According to transition-state theory on rev-vdW-DF2//r2SCAN+rVV10 (no better than guessing on published processes), the initial uptake of tetrakis(dimethylamido)hafnium after the inhibitor 1,3-dimethylimidazol-2-ylidene (100 Pa; a full layer wherever it stays) on Ru(0001) (clean) vs. a-HfO₂ (6.7 OH nm⁻²) (under 10 Pa of precursor) (remark: this method missed its lab check on sticking probabilities; first steps on ideal surfaces, not a film's selectivity; one patch of a glass that a learned potential made; this approach missed its lab check on selectivity; uptake on Ru(0001) is rough) has a base-10 logarithm of the uptake rate on Ru(0001) relative to HfO₂ at 150 °C of -38.6, a base-10 logarithm of the uptake rate on Ru(0001) relative to HfO₂ at 250 °C of -33.3 and a base-10 logarithm of the uptake rate on Ru(0001) relative to HfO₂ at 350 °C of -29.4.